Simulation summary

Cd3Hg2Se5 (R3m), Cu substituting for Cd (site 3 of 3), 8.33% Cu | r2SCAN meta-GGA | a 4.319 angstrom | lattice parameter c 53.09 angstrom | ⟨d⟩ from the doped site to its 4 NNs 2.434 angstrom | ΔV_atom/V_atom -1.815 %
ordered Ge0.8Si0.2 (Cm, no. 8), P_Si defect (site 2 of 2), 1 in every 6 substituted | r2SCAN meta-GGA | a 13.17 angstrom | lattice parameter b 4.008 angstrom | lattice parameter c 9.713 angstrom | ⟨d⟩ from the doped site to its 4 NNs 2.422 angstrom | ΔV_atom/V_atom 0.379 %
PbCd3Se2Te2 (Pmm2, no. 25) | HSE06 hybrid DFT | a 4.517 angstrom | lattice parameter b 4.632 angstrom | lattice parameter c 13.28 angstrom | crystallographic density Dx 5.720 g/cm3 | average nearest-neighbor distance ⟨dNN⟩ 2.762 angstrom | Te–neighbour distance averaged over the 4 closest atoms 2.902 angstrom
Co3PtAl4 (P4/mmm, no. 123), Si_Al defect, 1 in every 16 substituted | r2SCAN meta-GGA | a 3.949 angstrom | lattice parameter c 6.170 angstrom | ⟨d⟩ from the doped site to its 13 NNs 2.597 angstrom | ΔV_atom/V_atom -0.448 %
CuMoO4 (Cmcm, no. 63) | r2SCAN meta-GGA | a 5.631 angstrom | lattice parameter b 9.241 angstrom | lattice parameter c 5.885 angstrom
ordered Zr0.75Ti0.25N (I4/mmm, no. 139), C_N defect (next to 1 Ti and 5 Zr), 1 in every 16 substituted | r2SCAN meta-GGA | a 4.526 angstrom | lattice parameter c 9.038 angstrom | ⟨d⟩ from the doped site to its 6 NNs 2.237 angstrom | ΔV_atom/V_atom 0.576 %
In3Ga5As7Sb (P1, no. 1) | r2SCAN meta-GGA | a 4.149 angstrom | lattice parameter b 9.289 angstrom | lattice parameter c 11.09 angstrom
4H-BaRuO3 (P63/mmc) | r2SCAN meta-GGA | a 5.736 angstrom | lattice parameter c 9.475 angstrom | crystallographic density Dx 7.046 g/cm3 | average nearest-neighbor distance ⟨dNN⟩ 2.171 angstrom | Ba–neighbour distance averaged over the 12 closest atoms 2.894 angstrom [observed: a = 5.73, c = 9.5 Å (4H, ceramic)]